DFT results

compound; symmetry; functional; remark; net magnetization [μB/atom]
FeAlGe2; R-3m; r²SCAN; the magnetic order is undecided; 0.47
Zr2Zn2Sn; Cmmm; r²SCAN; -; 0.00